Crystal  Space group  Method  Result
YbRhIn  Pnma  DFT (r2SCAN)  main component Vzz of the EFG tensor at Rh 4.75 ×10²¹ V/m²; ηQ(Rh) 0.93; main component Vzz of the EFG tensor at In -8.35 ×10²¹ V/m²; ηQ(In) 0.30; abs(CQ) for In 156 MHz; highest-frequency In NQR line 25.8 MHz
BaO6Pb2Te  P21/c  DFT (r2SCAN)  main component Vzz of the EFG tensor at Te 6.86 ×10²¹ V/m²; ηQ(Te) 0.54
CsPb2GaF8  P-1  DFT (r2SCAN)  main component Vzz of the EFG tensor at Cs 11.1 ×10²¹ V/m²; ηQ(Cs) 0.33; abs(CQ) for Cs 0.918 MHz; highest-frequency Cs NQR line 0.195 MHz; main component Vzz of the EFG tensor at Pb -24.6 ×10²¹ V/m²; ηQ(Pb) 0.28
intermetallic La2CoAgIn  P4/mmm  DFT (r2SCAN)  main component Vzz of the EFG tensor at La 8.62 ×10²¹ V/m²; ηQ(La) 0.98; abs(CQ) for La 42.9 MHz; highest-frequency La NQR line 8.24 MHz; main component Vzz of the EFG tensor at Co -12.8 ×10²¹ V/m²; ηQ(Co) 0.00
thallium neptunium tin telluride Tl3NpSn2Te6  C2/m  r2SCAN+rVV10  main component Vzz of the EFG tensor at Sn -1.49 ×10²¹ V/m²; ηQ(Sn) 0.39
ordered YGaGe0.5Si0.5  Amm2  DFT (r2SCAN)  main component Vzz of the EFG tensor at Ga -5.49 ×10²¹ V/m²; ηQ(Ga) 0.86; abs(CQ) for Ga 22.7 MHz; highest-frequency Ga NQR line 12.7 MHz; main component Vzz of the EFG tensor at Ge 8.95 ×10²¹ V/m²; ηQ(Ge) 0.96
radium zinc antimonide Ra2ZnSb2  Ibam  r2SCAN+rVV10  main component Vzz of the EFG tensor at Sb -14.2 ×10²¹ V/m²; ηQ(Sb) 0.09; abs(CQ) for Sb 186 MHz; highest-frequency Sb NQR line 55.8 MHz
cerium zinc sulfide Ce3ZnS6  Cmc21  DFT (r2SCAN)  main component Vzz of the EFG tensor at Zn -1.71 ×10²¹ V/m²; ηQ(Zn) 0.02; abs(CQ) for Zn 5.06 MHz; highest-frequency Zn NQR line 1.52 MHz
BaAu2Zn  R-3m  DFT (r2SCAN)  main component Vzz of the EFG tensor at Ba -9.80 ×10²¹ V/m²; ηQ(Ba) 0.00; abs(CQ) for Ba 55.9 MHz; highest-frequency Ba NQR line 28.0 MHz; main component Vzz of the EFG tensor at Zn 7.04 ×10²¹ V/m²; ηQ(Zn) 0.00
C11H15N3O3S  P-1  r2SCAN+rVV10  main component Vzz of the EFG tensor at S 4.18 ×10²¹ V/m²; ηQ(S) 0.33; abs(CQ) for S 7.02 MHz; highest-frequency S NQR line 3.57 MHz
La8Cu2Al  C2/m  DFT (r2SCAN)  main component Vzz of the EFG tensor at Cu -3.29 ×10²¹ V/m²; ηQ(Cu) 0.60; abs(CQ) for Cu 17.5 MHz; highest-frequency Cu NQR line 9.28 MHz; main component Vzz of the EFG tensor at Al -1.36 ×10²¹ V/m²; ηQ(Al) 0.49
nickel platinum silicide Ni3Pt4Si  I4/mmm  DFT (r2SCAN)  main component Vzz of the EFG tensor at Si -0.88 ×10²¹ V/m²; ηQ(Si) 0.00
orthorhombic KCdF3  Pnma  DFT (r2SCAN)  main component Vzz of the EFG tensor at K -1.11 ×10²¹ V/m²; ηQ(K) 0.38; abs(CQ) for K 1.62 MHz; highest-frequency K NQR line 0.831 MHz; main component Vzz of the EFG tensor at Cd 0.60 ×10²¹ V/m²; ηQ(Cd) 0.99
PtBr2Cl6  C2/c  r2SCAN+rVV10  main component Vzz of the EFG tensor at Br 130 ×10²¹ V/m²; ηQ(Br) 0.03; abs(CQ) for Br 970 MHz; highest-frequency Br NQR line 485 MHz
BiSb3Te6  Cm  r2SCAN+rVV10  main component Vzz of the EFG tensor at Bi 5.22 ×10²¹ V/m²; ηQ(Bi) 0.34; abs(CQ) for Bi 53.2 MHz; highest-frequency Bi NQR line 8.78 MHz
AgAlS4Sb  Imma  DFT (r2SCAN)  main component Vzz of the EFG tensor at Ag 5.15 ×10²¹ V/m²; ηQ(Ag) 0.99; main component Vzz of the EFG tensor at Al -0.24 ×10²¹ V/m²; ηQ(Al) 0.86; abs(CQ) for Al 0.834 MHz; highest-frequency Al NQR line 0.226 MHz
intermetallic La4Au3Ga  Pmm2  DFT (r2SCAN)  main component Vzz of the EFG tensor at Ga 2.24 ×10²¹ V/m²; ηQ(Ga) 0.76; abs(CQ) for Ga 9.27 MHz; highest-frequency Ga NQR line 5.06 MHz
CaO3Se  Pnma  DFT (r2SCAN)  main component Vzz of the EFG tensor at Ca -1.50 ×10²¹ V/m²; ηQ(Ca) 0.40; abs(CQ) for Ca 1.48 MHz; highest-frequency Ca NQR line 0.312 MHz; main component Vzz of the EFG tensor at Se -36.0 ×10²¹ V/m²; ηQ(Se) 0.07
yttrium aluminum chromium oxide Y3Al3Cr2O12  Ia-3d  r2SCAN+U  main component Vzz of the EFG tensor at Y -6.53 ×10²¹ V/m²; ηQ(Y) 0.37; main component Vzz of the EFG tensor at Al -1.55 ×10²¹ V/m²; ηQ(Al) 0.00; abs(CQ) for Al 5.48 MHz; highest-frequency Al NQR line 1.64 MHz
Sc3IrGa5  P-62m  DFT (r2SCAN)  main component Vzz of the EFG tensor at Sc 1.72 ×10²¹ V/m²; ηQ(Sc) 0.36; abs(CQ) for Sc 9.15 MHz; highest-frequency Sc NQR line 1.93 MHz
Cl6GeInTl  P312  r2SCAN+rVV10  main component Vzz of the EFG tensor at Ge 0.59 ×10²¹ V/m²; ηQ(Ge) 0.00; abs(CQ) for Ge 2.79 MHz; highest-frequency Ge NQR line 0.465 MHz; main component Vzz of the EFG tensor at Cl -9.82 ×10²¹ V/m²; ηQ(Cl) 0.79
BiCCaY2  P4/mmm  DFT (r2SCAN)  main component Vzz of the EFG tensor at C 0.94 ×10²¹ V/m²; ηQ(C) 0.00; main component Vzz of the EFG tensor at Bi 11.5 ×10²¹ V/m²; ηQ(Bi) 0.00; abs(CQ) for Bi 117 MHz; highest-frequency Bi NQR line 19.6 MHz
Zr3Cu2Si4  C2/m  DFT (r2SCAN)  main component Vzz of the EFG tensor at Cu -2.55 ×10²¹ V/m²; ηQ(Cu) 0.77; abs(CQ) for Cu 13.6 MHz; highest-frequency Cu NQR line 7.42 MHz
intermetallic BaRhAgSn2  I-4m2  DFT (r2SCAN)  main component Vzz of the EFG tensor at Sn 12.3 ×10²¹ V/m²; ηQ(Sn) 0.61